Simulation summary

DFT-r2SCAN run on tetragonal ordered Mg0.5Hg0.5S [I-42d, no. 122], S-site As, 1 in 16 (remark: doubtful) finished: net spin moment of the cell = 0.111 μB, largest spin moment on one atom = 0.042 μB